Calculated properties

crystal & symmetry & functional & result \\
\hline
LiSrRhF6 & P312 & r2SCAN & band-gap shift per unit pressure 13.8 meV/GPa; theoretical band-gap deformation potential dE_g/d ln V -0.86 eV; theoretical direct-gap volume deformation potential a$_{V}$ -1.13 eV; bulk modulus 62.2 GPa \\
rhombohedral Bi$_{3}$InTe$_{6}$ & R3m & r2SCAN+rVV10 & band-gap shift per unit pressure -153 meV/GPa; theoretical band-gap deformation potential dE_g/d ln V 4.21 eV; theoretical direct-gap volume deformation potential a$_{V}$ 3.32 eV; bulk modulus 27.5 GPa \\
In2(O2)F6 & Fmmm & r2SCAN+rVV10 & band-gap shift per unit pressure 180 meV/GPa; theoretical band-gap deformation potential dE_g/d ln V -1.15 eV; theoretical direct-gap volume deformation potential a$_{V}$ -0.99 eV; d ln M/d ln V 0.01; bulk modulus 6.4 GPa \\
monoclinic KBi(NO$_{3}$)Cl$_{3}$ & P2$_{1}$/c & r2SCAN & band-gap shift per unit pressure -56.5 meV/GPa; theoretical band-gap deformation potential dE_g/d ln V 1.10 eV; theoretical direct-gap volume deformation potential a$_{V}$ 1.07 eV; bulk modulus 19.4 GPa \\